amorphous HfO2 with 6.7 OH per nm², reaction OctPO3H2* → OctPO3H2 at a full inhibitor layer of octylphosphonic acid (bound by OctPO3H2 + OH* → PC8H17O3* + H* + H2O; 5.0 per nm²), 1.19 nm² cell by transition-state theory on optB88-vdW//r2SCAN+rVV10 (remark: r2SCAN+rVV10 missed its lab check on layers' densities and losses; from a constrained structure, not a true saddle; one patch of a glass that a learned potential made; the loss may only thin the layer; with estimated vibrations) -> log10 of the net rate per site in s⁻¹, ignoring competing reactions (150 °C) -8.0, log10 of the net rate per site in s⁻¹, ignoring competing reactions (250 °C) -2.0, log10 of the net rate per site in s⁻¹, ignoring competing reactions (350 °C) 2.1, log10 of the net rate per site in s⁻¹, ignoring competing reactions (450 °C) 5.0
amorphous SiO2 with 4.1 OH/nm², reaction O-[C3H9Si]* + AlHMe2 → O-AlHMe* + [C3H9Si]Me (AlHMe2 = hydridodimethylaluminium) at a full inhibitor layer of (dimethylamino)trimethylsilane (bound by SiMe3(NMe2) + H* → SiC3H9* + C2H7N; 2.8 per nm²), less one molecule per cell,, A = 1.45 nm², P = 10 Pa by transition-state theory on optB88-vdW//r2SCAN+rVV10 (remark: not checked against measurements; one patch of a glass that a learned potential made; the slab has a lower form; with estimated vibrations) -> log10 of the net rate per site in s⁻¹, ignoring competing reactions (150 °C) -10.2, log10 of the net rate per site in s⁻¹, ignoring competing reactions (250 °C) -8.5, log10 of the net rate per site in s⁻¹, ignoring competing reactions (350 °C) -7.4
H/O/TiN(111) with a full O layer on the next-layer N sites and an H:O ratio of 1:3, H sitting on O, reaction O-H* + Hf(MeCp)2Me2 → O-Hf(MeCp)2Me* + CH4 (Hf(MeCp)2Me2 = dimethylbis(methylcyclopentadienyl)hafnium), surface cell area 1.62 nm² by optB88-vdW//r2SCAN+rVV10 (remark: r2SCAN+rVV10 missed its lab check on barriers; a higher saddle may lie on the way) -> activation barrier (from the adsorbed state) 0.72 eV, transition-state energy (relative to the separated reactants) -0.45 eV